According to HISS, an O vacancy with added N near the interface of amorphous Al2O3 on amorphous InGa3Zn2O8 (0.3 Å into the amorphous InGa3Zn2O8 from interface 1) (remark: one site in one model; a metastable level in HSE06; the glass itself may hold the carrier; includes a wider rearrangement of the stack; the same calculation in HSE06 missed its lab check) has a (+2/+1) charge transition level above the a-InGa3Zn2O8 VBM of 3.01 eV.

At the TASK level, an O vacancy near the interface of amorphous HfO2 on amorphous InGa3Zn2O8 (3.0 Å into the amorphous HfO2 from interface 2, at a site bonded to 3 Hf) (remark: one site in one model; one charge is only metastable; not converged with the cell's size; a lower structure may be missing; the same calculation in HSE06 missed its lab check) shows a (+2/+1) charge transition level above the a-InGa3Zn2O8 VBM of 3.37 eV and a (+2/0) charge transition level above the a-InGa3Zn2O8 VBM of 3.24 eV.